{"compound": "tetragonal ZrRuIr2", "space_group": "No. 123", "method": "vdW-DF3-opt2", "volume per atom [Å³ per atom]": 15.4}
{"compound": "tetragonal Y2RuPt3Si4", "space_group": "No. 115", "method": "GGA-PBEsol", "compression modulus [GPa]": 177}
{"compound": "monoclinic HfZr5C3N3", "space_group": "No. 8", "system": "(001) in-plane biaxial strain of -2.4%", "method": "PET-MAD-S 1.6 (machine-learned potential)", "volume per atom [Å³ per atom]": 12.1}
{"compound": "CuGe4Se3Te2", "space_group": "I4mm", "system": "at 3 GPa", "method": "r²SCAN+rVV10", "DOS near EF (about ±0.2 eV) [states/eV per atom]": 0.345}
{"compound": "rhombohedral rubidium fluoride", "space_group": "No. 160", "method": "DFT-LDA", "hole effective mass mh* harmonically averaged over directions [m₀]": 2.741}
{"compound": "orthorhombic TaWC2", "space_group": "No. 44", "method": "r²SCAN", "compression modulus [GPa]": 349}
{"compound": "triclinic MgCdGe2P3As", "space_group": "No. 1", "method": "MACE-MPA-0 (machine-learned potential)", "lowest zone-centre optic mode frequency (negative when imaginary) [cm⁻¹]": 66.11}
{"compound": "monoclinic Ba2Zn2In", "space_group": "No. 15", "method": "GGA-PBEsol", "compression modulus [GPa]": 31}
{"compound": "Sc8Fe3RuPd4", "space_group": "I4/mmm", "system": "at 12 GPa", "method": "r²SCAN", "lattice constant a [angstrom]": 6.263, "c-axis lattice parameter [angstrom]": 12.46, "D_calc [g/cm3]": 7.163, "⟨dNN⟩ [angstrom]": 2.668, "distance from scandium to the closest atom in its first coordination shell [angstrom]": 2.632, "maximum distance from Sc to its first-shell neighbors [angstrom]": 3.312}
{"compound": "Fr2AgCl6", "space_group": "Fm-3m", "system": "at 3 GPa", "method": "HSE", "DOS near EF (about ±0.2 eV) [states/eV per atom]": 0.305}
{"compound": "Zr6CO2", "space_group": "P-31m", "method": "r²SCAN", "compression modulus [GPa]": 166}
{"compound": "InCu3Se2", "space_group": "C2/m", "method": "HISS", "calculated minimum vertical band gap [eV]": 1.131}